First-principles data

monoclinic hafnia, Au-for-Hf substitution (Au_Hf), net spin 1 μB at charge -2 and 0 μB at charge -3 by DFT-HSE06 (remark: it has rearranged away from the named sites; the carrier changes its orbital on the way; one vibration describes it poorly; the host also self-traps holes; from an extrapolated curve; such barriers missed their lab check, and real ones can be far lower) -> classical capture barrier from the configuration-coordinate curves (hole capture at charge -3) 0.14 eV